Crystal & Method & Remark & Sn-F distance to the leaving ligand in the reactant [Å] & Total Wiberg-Mayer bond order to the leaving ligand & Relaxed force constant of the bond that breaks [N/m] & Bader charge on the leaving ligand in the reactant [e] & Electronic dissociation energy to unrelaxed fragments [kJ/mol] \\
\hline
gas-phase reaction SnF → Sn + F & PBE0-D3(BJ) & spin-orbit coupling is treated only roughly & 1.949 & 0.71 & 323 & -0.75 & 475 \\
the gas-phase reaction SnH2F2 → SnH2F + F & PBE0-D3(BJ) & - & 1.911 & 0.61 & 384 & -0.73 & 496 \\